Computed values

Within optB88-vdW//r2SCAN+rVV10, the reaction Hf(NMe2)4 → Hf(NMe2)3* + NMe2* (with further changes of bonds; Hf(NMe2)4 = tetrakis(dimethylamido)hafnium) on hydroxylated wurtzite ZnO(0001), with 5.6 bridging OH per nm² (1.08 nm² cell) (remark: not checked against measurements; other bonds change too; the polar slab has an unscreened field) is found to have an annealed-surface reaction energy, separated reactants to adsorbed products of -3.96 eV.
C6H6 adsorbate on Mo3Si(110), Si-terminated was studied in rev-vdW-DF2 (remark: this method missed its lab check), where its adsorption energy (negative values indicate binding) equals -0.53 eV and its formation energy with CH4(g) and H2(g) as reference states equals 5.83 eV.
Si on Sn's site in rutile SnO2 in P42/mnm was studied in DD-RSH-CAM (remark: the host's gap may be too wide), where its (+/0) donor level above the valence band equals 1.80 eV and its (+/0) donor level below the conduction band equals 2.34 eV.
Within DFT-r2SCAN, an O atom (bonded to 2 In and 1 Ga; 2.84 Å from the defect) at an O vacancy (charge +2; the missing O was bonded to 3 In and 1 Ga; nearest metals Ga at 2.1 Å, In at 2.4 Å, In at 2.6 Å, Ga at 3.2 Å and In at 3.3 Å) in amorphous In-Ga oxide (In:Ga = 2:1) (remark: such values missed their lab check; a learned potential made the glass) is found to have a ¹⁷O NMR quadrupolar coupling parameter C_Q of 5.13 MHz and an asymmetry parameter η of the electric field gradient tensor of 0.29.
Ti_Si antisite paired with an Si interstitial in Ti5Si3 in P63/mcm (lowest-energy configuration found) was studied in RPBE + dilute-defect thermodynamics with r2SCAN vibrations (remark: not checked against measurements), where its log10 of the equilibrium defect concentration per lattice site at 400 °C in the stoichiometric crystal equals -17.3, its base-10 logarithm of the equilibrium number of defects per lattice site at 400 °C in off-stoichiometric material with 0.2 at.% excess silicon equals -22.1 and its base-10 logarithm of the equilibrium number of defects per lattice site at 400 °C in off-stoichiometric material with 0.2 at.% excess titanium equals -14.2.
the (111) facet of Al3Sc, Al/Sc-terminated, with adsorbed CO (cell cross-section 1.16 nm^2) was studied in rev-vdW-DF2 (remark: not checked against measurements; the surface itself rearranges; at best metastable in rev-vdW-DF2; lies above a mixture of thinner and denser layers in rev-vdW-DF2), where its average adsorption energy per adsorbate at a coverage of 11.2 nm⁻² (negative if bound) equals -0.78 eV.
Within DFT-HSE06, N on O's site next to interstitial H in MgO in Fm-3m (in its lowest form at each charge) (remark: not checked against measurements) is found to have a lowest eigenvalue of the elastic dipole tensor in charge state 0 (positive for lattice expansion) of 1.9 eV, a P2 (q = 0), elastic dipole tensor eigenvalue with P1 ≤ P2 ≤ P3 (positive for expansion) of 7.3 eV and a largest eigenvalue of the defect force-dipole tensor at charge 0 (positive when the defect expands the lattice) of 7.3 eV.
Within DFT-PBEsol, TiO2 (rutile) (P42/mnm phase, (001) film epitaxially constrained to the RhO2 lattice, ideal rutile frame with a ≤ b) (remark: the same calculation in PBEsol on the r2SCAN+rVV10 structure missed its lab check) is found to have an ε∞ along a of 7.63, a relative permittivity at optical frequencies for E ∥ b of 7.63 and an optical dielectric constant along the c axis of 8.66.
Substitutional Ta in diamond cubic Si (defect charge +1, Ta in a relaxed off-site position, scattering by free carriers excluded, 1e20 defects per cm³) was studied in HSE06 (partly with r2SCAN force constants) + T-matrix and Boltzmann transport (remark: the same calculation in r2SCAN missed its lab check on dopants that give free carriers; from a small supercell, whose images affect the defect strongly), where its ⟨τph-def⁻¹⟩ at 1 THz (mass difference only) equals 1.0 ns⁻¹, its ⟨τph-def⁻¹⟩ at 1.5 THz (mass difference only) equals 8.8 ns⁻¹, its ⟨τph-def⁻¹⟩ at 2 THz (mass difference only) equals 86 ns⁻¹, its ⟨τph-def⁻¹⟩ at 3 THz (mass difference only) equals 180 ns⁻¹, its ⟨τph-def⁻¹⟩ at 4 THz (mass difference only) equals 78 ns⁻¹ and its ⟨τph-def⁻¹⟩ at 6 THz (mass difference only) equals 72 ns⁻¹.
Within HISS, O-site N in amorphous In-Ga mixed oxide ([In]:[Ga] = 1:1) (O site originally coordinated by two Ga (1.84, 1.86 Å) and one In (2.08 Å), Fermi level at the CBM, referenced to ½N2 and ½O2) (remark: a learned potential made the glass; not checked against measurements, and a related check on crystals missed; a single hole may be bound too weakly; one site in one model) is found to have an energy required to form the defect in charge state 0 of 4.70 eV.
Within DFT-r2SCAN, Al_Sc-V_Sc pair in Al2Sc in Fd-3m (remark: not checked against measurements) is found to have a migration volume ΔVm of 1.2 Å3, a Vineyard prefactor of 20 THz and an imaginary mode frequency at the transition state (absolute value) of 3.6 THz.
the gas-phase ligand exchange Rh(CH2CHCH2)3 + Al(CH3)2Cl → Rh(CH2CHCH2)2Cl + Al(CH2CHCH2)(CH3)2 was studied in ωB97X-D3(BJ), where its r(Rh–Cl) for the bond formed in the first product equals 2.34 Å, its Mayer bond order of the new Rh-Cl bond in the first product equals 0.78, its Hirshfeld atomic charge of rhodium in product 1 equals 0.38 e, its new Al–C bond length in the second product equals 2.00 Å, its Al–C Mayer bond order in the second product (new bond) equals 1.48 and its Hirshfeld charge on Al in the second product equals 0.49 e.
the transition state of the gas-phase ligand exchange Ru(Me-amd)2(CO)2 + Al(CH3)3 → Ru(Me-amd)(CH3)(CO)2 + Al(Me-amd)(CH3)2 (singlet path, step 2 of 2; Me-amd: N,N'-dimethylacetamidinate) was studied in ωB97X-D3(BJ), where its Ru-N internuclear distance for the bond broken in going from reactants to products equals 2.20 Å, its Mayer bond order of the reaction's scissile Ru–N bond equals 0.27, its Al-C internuclear distance for the bond broken in going from reactants to products equals 2.46 Å, its Mayer bond order of the reaction's scissile Al–C bond equals 0.24, its d(Ru–C) for the bond formed by the reaction equals 2.10 Å and its Ru–C Mayer BO (bond made in the reaction) equals 0.92.
subsurface interstitial O under the Si-terminated tetragonal MoSi2(112) surface (1.2 O atoms/nm², most stable site 2.15 to 4.3 Å deep) was studied in BEEF-vdW on rescaled rev-vdW-DF2 geometries (remark: the same calculation in rev-vdW-DF2 missed its lab check on pure metals), where its absorption energy (μ_O = E(H2O) − E(H2), gas-phase references, exothermic negative) equals 2.86 eV and its energy relative to the O adatom equals 3.71 eV.
Within DLPNO-CCSD(T)/CBS//B3LYP-D4 plus ωB97M-V/SMD solvation, the breaking of the In-N bond in [In(OH)3-NH2]⁻ (a model cluster for InN under alkaline conditions) by HF in aqueous solution (3 additional explicit water molecules, 1 M etchant, pathway in which the metal first binds the incoming group) (remark: this method missed its lab check; the metal has fewer neighbors than in many solids, so may react far more easily than its film; the metal may hold too few waters; ωB97M-V's barriers on metals are below measured ones) is found to have a Gibbs free energy barrier at 25 °C (largest rise from the reactants or any preceding minimum) of 37.1 kJ/mol and a lg(k/s⁻¹) per bond from Eyring theory at 25 °C and c(etchant) = 1 mol/L of 6.3.
A top Hf atom (originally bonded to 6 F) carrying 1 Br (the surface has 1 F fewer) on amorphous HfF4 (1.39 nm² cell) was studied in r2SCAN+rVV10 (remark: one site of one small amorphous model), where its q_Bader(Hf) equals 2.77 e, its Hf atom outward displacement equals 0.00 Å, its shortest surface bond of the Hf atom equals 2.06 Å and its number of bonds still linking the Hf atom to the surface equals 4.